Calculated properties

1. Hf2RhCu3 (P4mm): LDA N(E) within ~0.2 eV of EF 0.511 states/eV per atom